First-principles data

compound & symmetry & theory & remark & ΔH$_{mix}$ relative to BaO$_{4}$Br$_{2}$ (Ccce) and BaO$_{4}$I$_{2}$ (Ccce) [meV/atom] \\
\hline
monoclinic Ba$_{2}$O$_{8}$IBr$_{3}$ & C2, monoclinic & DFT (PBEsol) & doubtful: the cell and its end members may not have kept one structure & 1.461 \\
BaO4IBr & Aea2 & r2SCAN+D3(BJ)-ATM & doubtful: the cell and its end members may not have kept one structure & 0.585 \\